| Crystal | Symmetry | Theory | Result |
|---|---|---|---|
| CuPdSbSe3 | P212121, orthorhombic | r2SCAN | hole effective mass along [100] 0.64 m_e; hole effective mass along c 0.82 m_e; b-axis hole mass mh,b 1.6 m_e |
| CsLiPbS2 | C2/m, monoclinic | r2SCAN+rVV10 | hole effective mass along [100] 1.2 m_e; b-axis hole mass mh,b 2.7 m_e |
| GaSeCl | Pnnm, orthorhombic | r2SCAN+rVV10 | b-axis hole mass mh,b 1.3 m_e; hole effective mass along c 3.5 m_e; hole effective mass along [100] 3.7 m_e |
| Rb2BiUTe4 | P2/m, monoclinic | r2SCAN+rVV10 | b-axis hole mass mh,b 1.6 m_e |
| RbSrMgBr5 | C2/c | r2SCAN+rVV10 | hole effective mass mh* at 7° to the [101] axis 8.1 m_e; b-axis hole mass mh,b 12 m_e; hole effective mass mh* at 12° to the [10−1] axis 17 m_e |
| C4H14Br2N2 | P21/c, monoclinic | r2SCAN+rVV10 | hole eff. mass (20° from c) 1.1 m_e; hole mass 20° off the bc-plane normal 4.0 m_e; b-axis hole mass mh,b 4.8 m_e |
| Mg3PN | P21/m, monoclinic | r2SCAN | hole effective mass along c 0.63 m_e; b-axis hole mass mh,b 1.1 m_e; mh* normal to the bc plane 6.2 m_e |
| scheelite-type NH4ReO4 | I41/a, tetragonal | r2SCAN+rVV10 | mh* (ab plane) 9.8 m_e; hole effective mass along c 13 m_e |
| BaBe2(BO3)2 | C2/c, monoclinic | r2SCAN | b-axis hole mass mh,b 3.8 m_e; hole eff. mass (4° from c) 10 m_e; hole mass 4° off the bc-plane normal 17 m_e |
| Ra2CuO2Br | R-3m, rhombohedral | r2SCAN+rVV10 | mh* (ab plane) 7.1 m_e |
| ordered Sr0.5Ca0.5As | P-62m, hexagonal | r2SCAN+rVV10 | mh* (ab plane) 0.69 m_e; hole effective mass along c 0.44 m_e |
| AcAlWO6 | P-31c, trigonal | r2SCAN | mh* (ab plane) 1.6 m_e; hole effective mass along c 1.2 m_e |
| VO(SO4) (vanadyl sulfate) | P-1, triclinic | r2SCAN+U | hole effective mass mh* at 25° to the [1−11] axis 28 m_e |
| CdAt | P-3m1 | r2SCAN+rVV10 | mh* (ab plane) 3.2 m_e; hole effective mass along c 0.16 m_e |
| KIrTeO6 | Imma | r2SCAN | hole effective mass along [100] 2.4 m_e; hole effective mass along c 2.8 m_e; b-axis hole mass mh,b 4.6 m_e |
| CsTbCdSe3 | Cmcm | r2SCAN+rVV10 | hole effective mass along [100] 0.34 m_e; hole effective mass along c 1.7 m_e; b-axis hole mass mh,b 3.4 m_e |
| orthorhombic CaZrO3 | Pnma | r2SCAN | b-axis hole mass mh,b 1.4 m_e; hole effective mass along c 4.7 m_e; hole effective mass along [100] 6.1 m_e |
| RaErAgTe3 | Cmcm, orthorhombic | r2SCAN+rVV10 | hole effective mass along [100] 0.24 m_e; hole effective mass along c 0.65 m_e; b-axis hole mass mh,b 0.87 m_e |
| CeCoCl6 | P-1, triclinic | r2SCAN+U+rVV10 | hole effective mass mh* at 18° to the [111] axis 1.7 m_e; hole effective mass mh* at 2° from [010] 9.6 m_e |
| Tutton salt Cs2Mn(SO4)2·6H2O | - | r2SCAN+U | hole effective mass at 20 degrees from the crystallographic a direction 36 m_e |
| Cs2Mo7O22 | C2/c, monoclinic | r2SCAN | b-axis hole mass mh,b 1.8 m_e |
| Rb3DySc2Te6 | C2/m, monoclinic | r2SCAN+rVV10 | hole effective mass along [100] 0.34 m_e; b-axis hole mass mh,b 0.34 m_e; out-of-plane hole effective mass (⊥ ab) 2.9 m_e |
| Sr2PtSnO6 | P21/c | r2SCAN | b-axis hole mass mh,b 1.8 m_e; hole effective mass at 8 degrees from the crystallographic a direction 1.9 m_e; hole effective mass mh* at 8° from the (001) normal 2.2 m_e |
| LaAg2BiO2Se2 | P4mm, tetragonal | r2SCAN | mh* (ab plane) 0.62 m_e; hole effective mass along c 21 m_e |